[sX-LDA] trigonal RbKPdC₂ in #156: volume = 23.8 Å³/atom
[PET-OMAD-S+D3(BJ) (machine-learned potential)] monoclinic Ag₂HgCl₂Br₂ in #5 (remark: without LO-TO splitting): highest zone-center phonon = 235 cm-1
[BEEF-vdW] tetragonal strontium trisulfide in #113: formation energy = -1.13 eV/atom
[HISS] Mg2ZnCu2O5 in Imm2, on the lattice of Mg2ZnCd2O5: largest spin moment on one atom = 0.829 μB